## chalcopyrite AgGaTe₂
SCAN results
enthalpy of formation: -0.27 eV per atom
measured: formation enthalpy = -119.6 kJ/mol (298 K, EMF)